[PET-OMAD-S (machine-learned potential)] MgCd2Se3 (P-3m1): bulk modulus = 67 GPa
[DFT (PBEsol)] lead pyroantimonate (Pb2Sb2O7) (No. 12): bulk modulus = 82 GPa
[DFT (r2SCAN)] half-Heusler PtMgSb: bulk modulus = 106 GPa
[DFT (PBEsol)] Mo3NbZr2 (No. 166): bulk modulus = 188 GPa